crystal & functional & lowest zone-center optical phonon frequency (negative if imaginary) [1/cm] \\
\hline
L21 GaMnNi2 & DFT-PBEsol & 171.4 \\